Simulation summary

Within r2SCAN+rVV10, Cs2BiCuBr6 (Fm-3m) is found to have a band centre from the valence band top (filled shells, Cu 3d) of -1.25 eV, an electrons per atom (filled shells, Br 4p) of 5.5 and a band centre from the valence band top (filled shells, Br 4p) of -3.08 eV. Within r2SCAN+SOC, rhombohedral ordered Mg0.5Zn0.5Se (No. 160) is found to have a valence split off energy of 0.37 eV, a valence spin splitting of 0.00 meV and a conduction spin splitting of 0.00 meV. Within r2SCAN+U, triclinic MgFe4(PO4)4 (No. 2) is found to have a mean Bader basin volume (Mg) of 4.9 Å³, a mean Bader basin volume (Fe) of 10.6 Å³, a mean Bader basin volume (P) of 2.8 Å³ and a mean Bader basin volume (O) of 16.9 Å³. triclinic C2H4ONF (No. 2) was studied in r2SCAN+rVV10, where its electrons per atom (filled shells, C 2p) equals 2.2, its band centre from the valence band top (filled shells, C 2p) equals -5.30 eV, its electrons per atom (filled shells, H 1s) equals 0.6, its band centre from the valence band top (filled shells, H 1s) equals -5.76 eV, its electrons per atom (filled shells, O 2p) equals 4.7 and its band centre from the valence band top (filled shells, O 2p) equals -2.42 eV. Within r²SCAN, monoclinic Rb2K2RhO4 (No. 12) is found to have a calculated band gap of 1.2 eV. monoclinic AgIn6Sn2 (No. 12) was studied in r²SCAN, where its states at the Fermi level per eV per atom of its element (Ag 4d) equals 0.045, its states at the Fermi level per eV per atom of its element (In 5s) equals 0.13, its states at the Fermi level per eV per atom of its element (In 5p) equals 0.31, its states at the Fermi level per eV per atom of its element (Sn 5s) equals 0.073 and its states at the Fermi level per eV per atom of its element (Sn 5p) equals 0.44. Ba2ZnZrSe5 (Cmc21) was studied in r2SCAN+rVV10, where its mean electron mass equals 0.56 m_e. tetragonal SrRh2GaSn (No. 129) was studied in r²SCAN, where its states at the Fermi level per eV per atom of its element (Sr 4d) equals 0.38, its states at the Fermi level per eV per atom of its element (Rh 4d) equals 0.42, its states at the Fermi level per eV per atom of its element (Ga 4s) equals 0.059, its states at the Fermi level per eV per atom of its element (Ga 4p) equals 0.44, its states at the Fermi level per eV per atom of its element (Sn 5s) equals 0.050 and its states at the Fermi level per eV per atom of its element (Sn 5p) equals 0.34. Ag2Sn2Te3 (P21/c) was studied in r2SCAN+rVV10, where its bulk modulus equals 35 GPa. Within r²SCAN, Ta4Nb (I4/m) is found to have a permittivity at 633 nm (ε1) of -4.1 and a permittivity at 633 nm (ε2) of 7.7. Within r²SCAN, Pd2RhO6 (P42/mnm) is found to have a volume of 11 Å³/atom. Within r2SCAN+rVV10, hexagonal RbAs4O6I (No. 191) is found to have a quadrupole coupling size (As) of 182 MHz, a highest NQR line (As) of 91.1 MHz, a field gradient Vzz (O) of 10.3 ×10²¹ V/m², a field gradient's asymmetry (O) of 0.84, a quadrupole coupling size (O) of 6.39 MHz and a highest NQR line (O) of 1.73 MHz. monoclinic Rb2IrCl4F2 (No. 12) was studied in r2SCAN+rVV10, where its other spins edge below the valence band top equals 0.27 eV and its other spins edge above the conduction band bottom equals 1.78 eV. Within r²SCAN, monoclinic NiIr3Sb8 (No. 10) is found to have an electrons per atom (filled shells, Ni 3d) of 8.9, a band centre from the Fermi level (filled shells, Ni 3d) of -2.34 eV, an electrons per atom (filled shells, Ir 5d) of 8.2, a band centre from the Fermi level (filled shells, Ir 5d) of -2.82 eV, an electrons per atom (filled shells, Sb 5s) of 1.7 and a band centre from the Fermi level (filled shells, Sb 5s) of -9.41 eV. Ra3VO5 (I4/mcm) was studied in r2SCAN+U, where its electrons per atom (filled shells, V 3d) equals 3.1, its band centre from the valence band top (filled shells, V 3d) equals -4.34 eV, its electrons per atom (filled shells, O 2p) equals 5.2 and its band centre from the valence band top (filled shells, O 2p) equals -4.01 eV. Within r2SCAN+U, triclinic VO(SO4) (No. 2) is found to have a hole mass (at 25° from [1−11]) of 28 m_e. tetragonal LaRhAl4Ge2 (No. 123) was studied in r²SCAN, where its bulk modulus equals 100 GPa. Within r2SCAN+U shifted to the HSE06 gap, trigonal KMgNiAtO6 (No. 149) is found to have a refractive index at long wavelengths of 1.83, an electronic permittivity of 3.35, a refractive index at 589 nm of 1.90, a birefringence at long wavelengths of 0.177, a birefringence at 589 nm of 0.222 and an onset of direct absorption at 1 per μm of 2.82 eV. Within r²SCAN, monoclinic Sc5MoN6 (No. 12) is found to have an energy of formation of -1.9 eV/atom. Sc2Co3Ir (R-3m) was studied in r²SCAN, where its sizes of spin moments (with spin-orbit coupling, Sc) equals 0.30 μB, its sizes of spin moments (with spin-orbit coupling, Co) equals 1.75 μB, its sizes of spin moments (with spin-orbit coupling, Ir) equals 0.24 μB and its net spin moment (with spin-orbit coupling) equals 4.10 μB per formula unit. Within r²SCAN, orthorhombic Y4GeCSb (No. 63) is found to have a states at Fermi level with spin-orbit coupling of 0.54 per eV per atom. tetragonal YRhBC (No. 129) was studied in r²SCAN, where its field gradient Vzz (Y) equals -1.34 ×10²¹ V/m², its field gradient's asymmetry (Y) equals 0.00, its field gradient Vzz (Rh) equals 6.07 ×10²¹ V/m², its field gradient's asymmetry (Rh) equals 0.00, its field gradient Vzz (B) equals -1.89 ×10²¹ V/m² and its field gradient's asymmetry (B) equals 0.00. monoclinic CuAsO4 (No. 12) was studied in r2SCAN+SOC, where its valence spin splitting equals 0.00 meV, its valence spin splitting coefficient α equals 0.00 eV Å, its conduction spin splitting equals 0.00 meV and its conduction spin splitting coefficient α equals 0.00 eV Å. monoclinic Ga2AmCl8 (No. 13) was studied in r2SCAN+rVV10, where its net moment equals 0.6 μB/atom.